At the r2SCAN level, Mg segregated at the Σ7 (321)[1̄11] symmetric tilt grain boundary in fcc Cu (solute replacing Cu at 2.1 Å from the GB plane, coverage of 1 atom per 0.96 nm²) (remark: this method missed its lab check) shows a segregation energy from a substitutional site in bulk Cu (negative if bound) of -0.23 eV. According to RPBE ΔSCF on r2SCAN+rVV10 geometries, a surface Ru atom (bonded to H, 6 Al and 4 Ru, and to C of the adsorbate; level with the adsorbate-free surface's top heavy atom; one of 4 alike) beside intact adsorbed Ta(NMe2)5 on bare RuAl(110) (coverage 1.00 per nm²) (remark: its lab check passed, but had no case like this; its calibration, in a metal, may not carry over; at best metastable, as a reacted form is lower) has a core-level Ru 3d5/2 binding energy (from the Fermi level, calibrated to one measured line) of 278.66 eV.